C4Br6 (C2/m) / rVV10 (remark: without LO-TO splitting) / highest phonon wavenumber at q = 0 (without LO–TO splitting) 2201 cm⁻¹
FePdNi4 (C2/m) / MACE-MPA-0 (machine-learned potential) / volume 11.9 Å3/atom
titanium chloride (TiCl2) (Fmm2), (010) plane strained biaxially by +1% / DD-RSH-CAM / calculated band gap 1.28 eV
Nb2TaMo intermetallic (Fm-3m) / HSE06 hybrid DFT / calculated band gap 0.00 eV
Co3Cu3Al2 intermetallic (Amm2) / PET-OMat-S (machine-learned potential) (remark: without LO-TO splitting) / highest phonon wavenumber at q = 0 (without LO–TO splitting) 327 cm⁻¹
hafnium niobium oxide (HfNb3O6) (R-3) / OFR2 (remark: doubtful: it includes the strain energy of another functional's geometry) / E_f -2.79 eV per atom
scandium nickel antimonide (ScNiSb) (F-43m), in the unit cell of LuNiSb / r2SCAN meta-GGA / bulk modulus K 80 GPa
V9O17 (P-1) / r2SCAN+SOC (remark: doubtful: the cells may differ in a second way, such as a distortion that only some of them made, so their differences needn't come from the stated change) / average DOS within approximately ±0.4 eV of the Fermi level 0.393 states/eV per atom / highest spin moment of any atom 1.454 μB
gold cobalt iridium telluride (Au4Co3IrTe8) (R-3m) / r2SCAN meta-GGA / density 8.949 g/cm3 / average nearest-neighbor distance 2.576 angstrom / a-axis lattice constant 7.747 angstrom / lattice parameter c 23.32 angstrom / Au-site bond length averaged over the 2 nearest neighbours 2.593 angstrom
ScLaOSe2 (P4/nmm), in the unit cell of LaInOSe2 / r2SCAN meta-GGA / average nearest-neighbor distance 2.491 angstrom / Sc-site bond length averaged over the 6 nearest neighbours 2.825 angstrom
Mg4IrCu3 intermetallic (P4/mmm) / r2SCAN+SOC / average DOS within approximately ±0.2 eV of the Fermi level 0.383 states/eV per atom
SnSi7C2Ge6 (R3m) / r2SCAN meta-GGA / volume 19.2 Å3/atom